Formula  Case  Functional  Em(V_Rb) along the lowest-barrier path [eV]
cubic perovskite RbPaO₃  ion: Rb, by: vacancy, directions: 1  r²SCAN (on a learned potential's structures, which DFT didn't relax again where its forces were small, with any size correction from that potential's own relaxations)  3.32